OH adsorbed on hydroxylated α-Al2O3(0001), with 15.3 bridging OH per nm², molecular adsorption, coverage 0.73 nm⁻²; r2SCAN+rVV10 (remark: not checked against measurements; at best metastable, as a reacted form is lower in r2SCAN+rVV10); energy of adsorption, negative when adsorption is favorable: -0.61 eV
loss of one H atom from adsorbed CH2OH to the Al/Co-terminated CoAl(110) surface, leaving HCHO* and H*; harmonic transition-state theory on optB88-vdW//rev-vdW-DF2 (remark: the same calculation in rev-vdW-DF2 missed its lab check on barriers); decadic logarithm of the forward rate coefficient in s⁻¹ at 200 °C: 8.1; decadic logarithm of the forward rate coefficient in s⁻¹ at 300 °C: 9.0; decadic logarithm of the forward rate coefficient in s⁻¹ at 400 °C: 9.6; base-10 logarithm of the per-site reverse rate constant in s⁻¹ at 300 °C and unit coverages: -0.2
monoclinic HfO2, nitrogen–nitrogen complex (N(O)–N(O)), C1-symmetric defect at the 3-fold O site, q = +1; RPBE at r2SCAN's lattice; N–N bond length at the defect: 1.373 angstrom
the reaction AlH2(N(CH3)2)* → AlH(N(CH3)2)* + H* on Al-terminated Al3Ti(110); optB88-vdW//rev-vdW-DF2 (remark: the same calculation in rev-vdW-DF2 missed its lab check); transition-state energy relative to the adsorbed reactant: 0.41 eV; transition-state energy referenced to the vapour-phase reactant: -1.81 eV
loss of one P atom from P(SH) to give SH in the gas phase; PBE0-D3(BJ)//ωB97X-D3(BJ) (remark: not checked against measurements; a ground state's spin is unsure); ΔE_diss(0 K): 2.86 eV
atomic C on the Si-terminated IrSi(011) surface, axes b < a < c, 1.3 C atoms/nm², most stable site; rev-vdW-DF2 (remark: this method missed its lab check on pure metals); chemisorption energy of C for μ_C = E(CH4) − 2 E(H2) (gas-phase references, negative if exothermic): 2.77 eV
borophosphosilicate glass with three B and two P to 14 Si (modelled as Si28B6P4O75), one HCl molecule; r2SCAN+rVV10 (remark: not checked against measurements; the glass is a bond-switching model; for the intact gas, which may also react with the glass); median lowest-site insertion energy E_ins (5 cells, free-gas reference, negative = bound): -0.54 eV; zero-point-corrected solution energy at the lowest-energy site (gas-phase reference, negative when bound, median over 5 cells): -0.48 eV
surface reaction CCCCO_ads → CCC_ads + CO_ads over Mo(110); rev-vdW-DF2 (remark: this method missed its lab check); transition-state energy relative to the adsorbed reactant: 0.63 eV
surface reaction CHCC(O)CCHCHC_ads → CCHCHCC(C)O_ads + CH_ads over Ir(111); harmonic transition-state theory on RPBE//rev-vdW-DF2; decadic logarithm of the forward rate coefficient in s⁻¹ at 200 °C: 0.1; decadic logarithm of the forward rate coefficient in s⁻¹ at 300 °C: 2.4; decadic logarithm of the forward rate coefficient in s⁻¹ at 400 °C: 4.0; base-10 logarithm of the per-site reverse rate constant in s⁻¹ at 300 °C and unit coverages: -1.3
polar orthorhombic (Pca21) HfO2 with Al on 12.5% of the cation sites, Si on 6.25% of the cation sites and compensating vacancies on 3.12% of the O sites, stress-free, one quasi-random Hf26Al4Si2O62 cell, single domain, axis 1 the long one and 3 along the polarization as counted from fluorite; r2SCAN (remark: not checked against measurements); C44: 72 GPa; C55: 40 GPa; C66: 82 GPa
wurtzite Ga0.75Sc0.25N alloyed with Lu at 8.33% of the cation sites, fully relaxed, single Ga32Sc12Lu4N48 SQS; r2SCAN+rVV10 (remark: not checked against measurements); basal-plane static dielectric constant at fixed strain: 10.63; low-frequency dielectric constant for E ∥ c, clamped cell: 13.49
gas-phase dissociation PH2(NEt2) → PH(NEt2) + H; r2SCAN-D4//ωB97X-D3(BJ) (remark: not checked against measurements); ΔE_diss(0 K): 2.94 eV
bare Cu(111), reaction [C5H4N]* + Hf(OtBu)4 → OtBu* + [C5H4N]Hf(OtBu)3* (Hf(OtBu)4 = tetrakis(tert-butoxo)hafnium) at a full inhibitor layer of pyridine (bound by pyridine → C5H4N* + ½ H2; 4.7 per nm²), less one molecule per cell,, 1.48 nm² cell; rev-vdW-DF2//r2SCAN+rVV10 (remark: not checked against measurements; a surface atom is drawn up, over an unknown barrier; from a constrained structure, not a true saddle); E_TS relative to the separated reactants: 2.39 eV; activation energy E_a referenced to the adsorbed state: 3.18 eV
Si2N2O in Cmc2_1, vacant oxygen site (Va(O)), spin state with total moment 0 μB for defect charge +2 and 1 μB for defect charge +1; r2SCAN (remark: one charge is never the lowest (negative U); this method missed its lab check); charge-state transition level (+1/+2) referenced to the VBM: 0.89 eV; charge-state transition level (+1/+2) under the CBM: 4.74 eV
bare Si0.5Ge0.5(100), with buckled dimers (p(2×2)) versus amorphous SiO2 with 4.1 OH per nm², initial uptake of PCl3 with no inhibitor, precursor at 10 Pa; transition-state theory on rev-vdW-DF2//r2SCAN+rVV10 (no better than guessing on published processes) (remark: this method missed its lab check on sticking probabilities; first steps on ideal surfaces, not a film's selectivity; one patch of a glass that a learned potential made; the slab has a lower form; this approach missed its lab check on selectivity; uptake on bare SiGe may be too high); log10 of the uptake rate on bare SiGe over that on SiO2 (400 °C): 9.8; log10 of the uptake rate on bare SiGe over that on SiO2 (500 °C): 8.2
amorphous In-Zn-O with In:Zn = 1:5, Zn atom (neighbours O at 1.95, 2.01, 2.04 and 2.05 Å; nearest metal Zn at 2.78 Å; 2.26 Å from the defect) at an O vacancy holding one H (charge 0; as H on metal; the missing O was bonded to 1 In and 2 Zn; nearest metals In at 1.7 Å, Zn at 2.2 Å, Zn at 2.5 Å, Zn at 2.6 Å and Zn at 3.1 Å); LAK on r2SCAN geometries (remark: not checked against measurements; a learned potential made the glass; the isotropic part lacks core polarization; this form is never the stable one in HSE06); zinc-67 isotropic hyperfine constant: -4.1 MHz; principal value of A(⁶⁷Zn) with the smallest magnitude: -3.9 MHz; ⁶⁷Zn hyperfine coupling A_yy (intermediate-magnitude principal value): -4.0 MHz; largest-magnitude principal component of the zinc-67 hyperfine interaction: -4.5 MHz